With harmonic transition-state theory on optB88-vdW//rev-vdW-DF2, we obtain for the fragmentation of adsorbed SiH2I2 into adsorbed SiH2I and one iodine adatom on the Si-terminated (111) face of C54 TiSi2 precovered with fluorine at an areal density of 15.4 atoms/nm² (in-plane cell area 1.36 nm²) (remark: the same calculation in rev-vdW-DF2 missed its lab check on clean surfaces' barriers; the surface itself rearranges; the layer rearranges into a lower form than its reference; the layer has a lower arrangement that the search missed; counts from the reactant's rearranged layer; the top may be too high, as its layer is in a higher form than the reactant's; may include a further rebuilding of the surface) a log10 of the forward rate constant in s⁻¹ (200 °C) of -14.1, a log10 of the forward rate constant in s⁻¹ (300 °C) of -9.5 and a log10 of the forward rate constant in s⁻¹ (400 °C) of -6.3.
Calculations on the gas-phase dissociation SbCl2(NHtBu)⁺ → SbCl2⁺ + NHtBu with ωB97M-V//ωB97X-D3(BJ) (remark: not checked against measurements; the ion is at best metastable) yield a dissociation energy at 0 K of 2.64 eV.
Calculations on OH adsorbed on Rh(211) with an C precoverage of 7.5 nm⁻² (in-plane cell area 1.07 nm²) with rev-vdW-DF2 (remark: the surface itself rearranges; the search may have missed a lower arrangement of the layer; may include a further rebuilding of the surface) yield a net Bader charge on the adsorbate of -0.45 e, a work function change on adsorption of 0.04 eV and a highest harmonic wavenumber of the adsorbate of 3618 cm-1.
Calculations on Fe on Pd's site in free-standing monolayer PdSe2 (pentagonal) with r2SCAN+rVV10 (remark: a lower bound, as the guest's own compounds aren't counted; not checked against measurements) yield a formation energy when neutral (Se-rich, with Fe from bcc Fe) of 0.37 eV and a formation energy when neutral (Pd-rich, with Fe from bcc Fe) of 0.88 eV.
With r2SCAN ΔSCF on r2SCAN+rVV10 geometries, we obtain for a surface Cu atom (bonded to 9 Cu, and to Sn of the adsorbate; 0.2 Å below the adsorbate-free surface's top heavy atom) beside intact adsorbed Sn(OMe)4 on bare Cu(111) (coverage 1.14 per nm²) (remark: its lab check passed, but had no case like this; partly dissociated, with a bond stretched by over 18%) a core-level Cu 2p3/2 binding energy (from the Fermi level, calibrated to one measured line) of 933.08 eV, a core-level Cu 2p3/2 binding-energy shift (relative to the substrate's own line) of 0.27 eV, an initial-state part of the Cu 2p3/2 shift (relative to the substrate's own line) of 0.23 eV and a final-state (screening) part of the Cu 2p3/2 shift (relative to the substrate's own line) of 0.04 eV.
Calculations on As_Ga in indium gallium zinc oxide (ZnInGaO4) (R3m, no. 160) (ordered cell, neutral defect density 1e20 cm⁻³) with HSE06 (partly with r2SCAN force constants) + T-matrix and Boltzmann transport (remark: the same calculation in r2SCAN missed its lab check; the real, disordered material conducts heat much less well) yield a lattice thermal conductivity at 300 K (along c) of 13.4 W/(m K).
Calculations on an In atom (neighbours O at 2.06, 2.17, 2.25 and 2.25 Å; nearest metal Zn at 2.94 Å; 3.85 Å from the defect) with the most spin in its sphere at an O vacancy with one H 6.0 Å away (charge 0; as H on metal; the missing O was bonded to 1 In and 2 Ga; the metals nearest to the vacant site are In at 2.0 Å, Zn at 2.2 Å, Ga at 2.5 Å, Ga at 3.0 Å and In at 3.1 Å) in amorphous InGaZnO_x (In/Ga/Zn molar ratio 2/3/1) with HSE06 on r2SCAN geometries (remark: not checked against measurements; a learned potential made the glass; this method's Ga and In couplings were 30 to 70% too small in two measured radicals; the isotropic part lacks core polarization; this form is never the stable one in HSE06) yield an isotropic ¹¹⁵In hyperfine coupling of 4584 MHz, a principal ¹¹⁵In hyperfine value (smallest in size) of 4489 MHz, a principal ¹¹⁵In hyperfine value (middle in size) of 4490 MHz and a principal ¹¹⁵In hyperfine value (largest in size) of 4773 MHz.
With RPBE ΔSCF on r2SCAN+rVV10 geometries, we obtain for a C atom (in C4H10AlO; bonded to 3 H and C; one of 2 alike) of the adsorbed product of the step AlMe2(OiPr) → AlMe(OiPr)* + Me* on bare TiN(100) (coverage 0.86 per nm²) (remark: not checked against measurements; the program warned about the relaxation's electronic state; the product may have lower forms; the hole is probably overscreened in this small cell; a charge-transfer final state, so the main line may lie higher) a core-level C 1s binding-energy shift (relative to C bonded to 3 H and C in gaseous AlMe2(OiPr), after adding the adsorbate-free surface's work function) of -1.39 eV.
With r2SCAN+rVV10//rev-vdW-DF2, we obtain for splitting of CHC(O)CCHCHC* into co-products CCHCHCCO* and CH* on the (111) face of platinum (remark: the same calculation in rev-vdW-DF2 missed its lab check) an activation barrier from the adsorbed reactant of 0.96 eV.
Calculations on the reaction O-H* + SiH3(NiPr2) → O-SiH3* + HNiPr2 (first ligand exchange) on hydroxylated m-HfO2(-111) (2.3 terminal OH, 2.3 bridging OH and 2.3 H2O per nm²) (A = 1.31 nm² per surface cell) with r2SCAN+rVV10 (remark: this method missed its lab check on barriers; a higher saddle may lie on the way; the by-product is still bonded; the path ends above the lowest product, and the step's own rise may be far lower) yield an overall barrier (largest rise from any state to a later one, desorption included) of 0.94 eV.
Calculations on Nb on Si's site in Si2CN4 (Aea2) (with the pure elements as reservoirs) with r2SCAN with HSE06 band edges (remark: not converged with the cell's size; not checked against measurements) yield a formation energy with Fermi level in mid gap of 2.35 eV and a most stable charge with Fermi level in mid gap of 0.00 e.
With DD-r2SCAN, we obtain for Cu_Y in bixbyite yttria (Y site in a shell of 6 O, mean radius 2.28 Å, charge states 0 and -1 with net moments of 2 μB and 1 μB respectively, the -1 state being metastable) (remark: such values missed their lab check) an emission width at 0 K (electron capture at charge 0) of 0.53 eV.
With harmonic transition-state theory on r2SCAN+rVV10//rev-vdW-DF2, we obtain for MoF5* dissociation to MoF4* + F* on the (112) face of Si-terminated tetragonal MoSi2 carrying 3.2 N(CH3)2 per nm² (in-plane cell area 1.24 nm²) (remark: the same calculation in rev-vdW-DF2 missed its lab check on clean surfaces' barriers; no saddle, as the path falls straight to the products; may be too fast, as any rise to the separated fragments isn't counted; further bonds break past the saddle) a log10 of the reaction probability per collision from the gas (300 °C, if the layer doesn't block it) of 0.0.
With harmonic transition-state theory on r2SCAN+rVV10//rev-vdW-DF2, we obtain for the decomposition of adsorbed SiH3N(C(CH3)(NCH(CH3)2))(CH(CH3)2) to adsorbed SiH2N(C(CH3)(NCH(CH3)2))(CH(CH3)2) and adsorbed H on Co(0001) (remark: the same calculation in rev-vdW-DF2 missed its lab check on barriers; a lower, chelated state may have been missed; the path may rise further; it probably has a faster way to split; only an estimate, as no saddle converged; further bonds break past the saddle) a log10 of the forward rate constant in s⁻¹ (200 °C) of 10.8, a log10 of the forward rate constant in s⁻¹ (300 °C) of 10.9 and a log10 of the forward rate constant in s⁻¹ (400 °C) of 11.0.
With r2SCAN meta-GGA, we obtain for interstitial O near the interface of amorphous Al2O3 on bixbyite In2O3(001) (0.0 Å into the amorphous Al2O3 from interface 2, bonded to 2 Al + 1 O at charge +2, bonded to 4 In at charge -2) (remark: one site in one model; one charge is only metastable; the glass itself may hold the carrier; the same calculation in HSE06 missed its lab check) a transition level above valence band of bixbyite In2O3 (+1/0) of 0.52 eV.
Calculations on Ta(CH3)3Cl2* ⟶ Ta(CH3)3Cl* + Cl* on a 7.9 nm⁻² Cl-precovered, Si-terminated TaSi2(10-12) surface (in-plane cell area 1.53 nm²) with rev-vdW-DF2 (remark: this method missed its lab check on clean surfaces' barriers; the layer has a lower arrangement that the search missed; the surface itself rearranges; counts from the reactant's rearranged layer; the top may be too high, as its layer is in a higher form than the reactant's; may include a further rebuilding of the surface; no saddle was found on the path) yield an energy of the proposed path's top relative to the gas-phase reactant of 0.80 eV.
With DD-PBE0 on HSE06 geometries, we obtain for the (Hf_Si–Mg_Si) defect complex in α-quartz silica (P3221, no. 154) (charge -1, spin 1/2, about C1 symmetry, nucleus: O with 1 Hf at 2.01 Å and 1 Mg at 2.03 Å, with the most spin) (remark: HSE06, which gave the structure, may spread the hole too far) an isotropic ¹⁷O hyperfine coupling a of -52.5 MHz, an axial ¹⁷O hyperfine coupling b (A∥ = a + 2b) of -126 MHz, a quadrupole coupling eQVzz/h of ¹⁷O of -15.6 MHz and a net spin on the atom (in its Voronoi cell) of 0.870 electrons.
With HSE06 hybrid DFT, we obtain for the (As_Ga–H_i) defect complex in zinc-blende gallium arsenide (F-43m, no. 216) (total magnetic moment 0 μB for q = +1 and 1 μB for q = 0, metastable configuration at q = +1) (remark: one charge is never the lowest (negative U)) a transition level above valence band (+1/0) of 0.65 eV and a transition level below conduction band (+1/0) of 0.70 eV.
Calculations on the exchange reaction WO(CH3)F3(g) + Al(CH3)3(g) → WO(CH3)2F2(g) + Al(CH3)2F(g) with transition-state theory with Eckart tunneling on r2SCAN-D4//ωB97X-D3(BJ) (ωB97X-V for some structures) (remark: not checked against measurements; overstated, as the saddle lies below the reactants) yield a log10 of the rate constant in cm³ molecule⁻¹ s⁻¹ (100 °C, high-pressure limit) of -9.6, a log10 of the rate constant in cm³ molecule⁻¹ s⁻¹ (200 °C, high-pressure limit) of -10.3, a log10 of the rate constant in cm³ molecule⁻¹ s⁻¹ (300 °C, high-pressure limit) of -11.1 and a log10 of the rate constant in cm³ molecule⁻¹ s⁻¹ (400 °C, high-pressure limit) of -11.7.
Calculations on the etch step (*Si)2SiCl2 + HCl(g) → (*Si)SiCl3 + *SiH (HCl breaking the Si-Si back bond; once the site has reacted with 1 Cl2) on Si0.5Ge0.5(100)-(2×1):Cl (one Cl per dimer atom) (Si site, nearest neighbors before the step: Cl 2.04 Å, Cl 2.06 Å, Si 2.33 Å, Si 2.33 Å, bond broken: 2.33 Å, cell area: 1.22 nm²) with r2SCAN+rVV10 (remark: this method missed its lab check on barriers; includes the strain of a crowded layer; one random arrangement of the alloy) yield an activation barrier (from the adsorbed state) of 1.76 eV, a transition-state energy (relative to the separated reactants) of 1.58 eV, a reverse barrier of 2.39 eV and an overall barrier (largest rise from any state to a later one) of 1.76 eV.
With HSE06 ΔSCF on r2SCAN+rVV10 geometries, we obtain for an N atom (in C6H18N3Ti; bonded to 2 C and Ti, and to In of the surface) of the adsorbed product of the step Ti(NMe2)4 → Ti(NMe2)3* + NMe2* on pristine InP(110) (adsorbate coverage of 0.68 per nm²) (remark: its lab check passed, but had no case like this; the product may have lower forms) a core-level N 1s binding energy (from the vacuum level of the adsorbate-free surface, calibrated to one measured line) of 403.51 eV.
With HSE06 (relaxed in HSE06) + transition-state theory with r2SCAN prefactors, we obtain for the Cl_O defect in a-In-Ga-Zn-O with a cation ratio of In:Ga:Zn = 5:1:3 (site average) (remark: a learned potential made the glass; not checked against measurements; a lower hop is often missed; one hop doesn't show how mobile it is) a log10 of the lowest-barrier hop's rate per second (charge +1, Cl moves to another place, at 100 °C) of -4.5, a log10 of the lowest-barrier hop's rate per second (charge +1, Cl moves to another place, at 250 °C) of 0.5 and a log10 of the lowest-barrier hop's rate per second (charge +1, Cl moves to another place, at 400 °C) of 3.2.
Calculations on W_i in rhombohedral bismuth telluride (dopant-favourable growth limit, μ_W − μ_W(elemental) = 0 eV) with r2SCAN+rVV10 with HSE06 band edges (remark: a lower state may be missing; not checked against measurements) yield a formation energy with Fermi level at valence band top (charge +6) of 1.86 eV, a formation energy with Fermi level at valence band top (charge +5) of 1.67 eV, a formation energy with Fermi level at valence band top (charge +4) of 1.48 eV, a formation energy with Fermi level at valence band top (charge +3) of 1.41 eV, a formation energy with Fermi level at valence band top (charge +2) of 2.11 eV and a formation energy with Fermi level at valence band top (charge +1) of 2.89 eV.
Calculations on a Ga atom (bonded to 5 O at 1.84 to 2.04 Å) in amorphous InGaZnO_x (In/Ga/Zn molar ratio 1/2/1) (sample 5, generated by quenching, no defect introduced) with r2SCAN meta-GGA (remark: such values missed their lab check; a learned potential made the glass) yield a quadrupole coupling C_Q of ⁷¹Ga of -15.7 MHz and a field-gradient asymmetry η of 0.23.
With PBEsol ΔSCF on r2SCAN+rVV10 geometries, we obtain for a surface O atom (bonded to 3 Ru, and to Hf of the adsorbate; 0.1 Å above the adsorbate-free surface's top heavy atom) beside intact adsorbed Hf(NEtMe)4 on Ru(0001) with a quarter monolayer of atomic oxygen adsorbed at hcp hollows in a (2×2) arrangement (adsorbate coverage of 0.57 per nm²) (remark: its lab check passed, but had no case like this) a core-level O 1s binding energy (from the Fermi level, calibrated to one measured line) of 531.06 eV.
With r2SCAN-D4/SMD//B3LYP-D4, we obtain for the Al–O scission reaction between HCl and a water-solvated aluminum silicate cluster (Al(OH)2(H2O)-OSi(OH)3) (1 M pre-complexed etchant, +3 explicit H2O, new metal-ligand bond forms first) (remark: this method missed its lab check; the metal has fewer neighbors than in many solids, so may react far more easily than its film; the metal may hold too few waters; ωB97M-V's barriers on metals are below measured ones; forms with a further bridge, which can be much lower, were left out) a Gibbs energy barrier at 25 °C (largest rise from the reactants or any minimum reached first) of 56.4 kJ/mol and a log10 of the Eyring rate per bond in s⁻¹ (25 °C, 1 mol/L of preassociated etchant) of 2.9.
With HSE06-D3//r2SCAN+rVV10, we obtain for SiMe3Cl adsorbed on hydroxylated α-Al2O3(0001), with 5.1 terminal OH and 5.1 bridging OH per nm² (coverage 0.73 per nm², reacted: split into SiC3H9 (on O) and Cl (on Al), 1 Si-Cl bond opened) (remark: not checked against measurements; other products may be lower) a reactive adsorption energy from the gas (negative if exothermic) of -1.58 eV.
With HSE06 hybrid DFT, we obtain for Ga on Si's site next to Ga on Si's site in 4H-SiC (P63mc) (in its lowest form at each charge) (remark: the pair may not be bound; not checked against measurements) a relaxation volume (charge -2, Fermi level at the valence band top) of 9.5 Å³, a relaxation volume (charge -2, Fermi level at the conduction band bottom) of 8.7 Å³, a slope of the formation energy with tensile biaxial strain in the (001) plane (charge -2, Fermi level at the valence band top) of -183 meV/%, a slope of the formation energy with tensile strain under uniaxial stress along [100] (charge -2, Fermi level at the valence band top, minimum over orientations) of -74 meV/% and a slope of the formation energy with tensile strain under uniaxial stress along [100] (charge -2, Fermi level at the valence band top, maximum over orientations) of -68 meV/%.
Calculations on the ligand transfer O* + SF4 → O-SF3* + F*, which hands F to a top Co atom (originally bonded to 5 O) on pristine CoO(100) surface (surface area of 1.42 nm² per cell) with rev-vdW-DF2//r2SCAN+rVV10 (remark: not checked against measurements; includes a rearrangement of the surface; other bonds change too) yield a reaction energy (from the separated reactants to the product, at the best site found) of -1.66 eV.
With LAK on r2SCAN geometries, we obtain for an O atom (bonded to 2 In and 2 Ga; 3.28 Å from the defect) at interstitial H (charge -1; as H on metal; nearest metals Ga at 1.6 Å, Zn at 2.7 Å, Ga at 3.1 Å, Ga at 3.2 Å and Zn at 3.3 Å) in amorphous InGaZnO_x (In/Ga/Zn molar ratio 1/4/1) (remark: such values missed their lab check; a learned potential made the glass; usually not the lowest form at this charge) a quadrupole coupling C_Q of ¹⁷O of -3.00 MHz.
With r2SCAN meta-GGA, we obtain for a V_O–2H complex near the interface of SiO2 on the polar Al0.25Ga0.75N faces (1.0 Å into the a-SiO2 layer from interface 1 with the (0001) metal face of Al0.25Ga0.75N) (remark: one site in one model; not checked against measurements) a binding energy (positive if bound) relative to 2 free H atoms (charge +1 before and after) of 5.11 eV, a binding energy (positive if bound) relative to 2 free H atoms (charge 0 before and after) of 6.18 eV and a binding energy (positive if bound) relative to 2 free H atoms (Fermi level at the CBM of Al0.25Ga0.75N) of 6.18 eV.
With r2SCAN+rVV10, we obtain for a 6-atom Fe nanocluster on a bare rutile TiO2(110) support (lowest-energy geometry found, no chemical reaction with the support) (remark: this method missed its lab check; depends on the slab's thickness) a binding energy per atom against isolated adatoms (positive if bound) of 0.59 eV, an energy to detach one atom as an isolated adatom of 0.59 eV, an energy per atom relative to the bulk metal of 1.47 eV, a binding energy per atom against free atoms (positive if bound) of 3.42 eV, an energy to split into adsorbed clusters of 4 and 2 atoms of 0.98 eV and an energy to split into adsorbed clusters of 3 and 3 atoms of 1.18 eV.